First-principles data

DFT-PBEsol gives Ag1 Cu1 Hf2 [No. 99] a DOS within ~0.2 eV of E_F of 0.530 states/eV per atom, an average v_F of 4.829 10⁵ m/s, a modulus of rigidity (Hill average) of 59.19 GPa, a modulus of elasticity (Hill average) of 155.0 GPa, a c11 of 186.9 GPa and a c12 of 102.7 GPa.

DFT-PBEsol predicts that Hf2SnSb3 [P-4m2] has a volume per atom of 23 Å³/atom.

r2SCAN+SOC predicts that TiFe2Sn [Fm-3m] (on the lattice of TiRu2Sn) (remark: doubtful) has a magnetic moment of 0.9 μB per atom.

SevenNet-0 (machine-learned potential) predicts that C1 F1 O3 Tl3 [No. 176] has a modulus of rigidity (Hill average) of 6.75 GPa, a modulus of elasticity (Hill average) of 17.93 GPa, a c11 of 37.51 GPa, a c12 of 12.78 GPa, a c13 of 8.85 GPa and a c33 of 25.07 GPa.

DFT-PBEsol predicts that ordered TaAs0.5P0.5 [No. 44] has a volume per atom of 16 Å³/atom.

DFT-PBEsol predicts that Ca2 In1 N1 Pd1 [No. 123] has a bulk modulus B_0 of 74 GPa.

rev-vdW-DF2 predicts that Cs1 Ge1 Se3 [No. 2] has a calculated band gap of 1.3 eV.

DFT-PBEsol gives Mg3Cd2HgS6 [P3m1] a θ_D from elastic constants of 239.6 K.

DFT-PBEsol gives Mo1 W1 Zr1 [No. 107] a volume per atom of 17 Å³/atom.

DFT-HSE06 gives Hg1 Ni1 Rh1 Sc1 [No. 216] (remark: without LO-TO splitting) a highest-frequency Γ mode without LO–TO splitting of 210 cm-1.

PET-OMAD-S (machine-learned potential) gives Hg3ZnSeTe3 [Pmm2] an enthalpy of formation of -0.2 eV atom⁻¹.

DFT-PBEsol gives Ac1 Bi1 Rb2 S4 [No. 10] (remark: doubtful) an effective mass of electrons of 0.39 mₑ.